Q: What does TM give for UCoGa5 (P4/mmm)?
A: The net magnetic moment μ is 0.00 μB/atom.

Task: estimate the DFT (LDA) result for Sc2Fe2CSn2 (C2/m) (no spin) (remark: doubtful: it includes the strain energy of another functional's geometry).
Answer: ΔE relative to the FM-initialized calculation -288.5 meV per Fe atom